Calculated properties

Crystal  Space group  Functional  Result
Na4PaU3S8  R-3m  r2SCAN  average QTAIM atomic volume of Na 9.3 Å^3; average QTAIM atomic volume of Pa 20.9 Å^3; average QTAIM atomic volume of U 21.4 Å^3; average QTAIM atomic volume of S 31.5 Å^3
BaSb₂S₄  Cc  r2SCAN+rVV10  5p orbital population per Ba atom (occupied states) 6.0; mean energy of the filled barium 5p states measured from the valence band edge -12.35 eV; 5s orbital population per Sb atom (occupied states) 1.9; mean energy of the filled antimony 5s states measured from the valence band edge -7.98 eV; 5p orbital population per Sb atom (occupied states) 2.4; 3p orbital population per S atom (occupied states) 4.8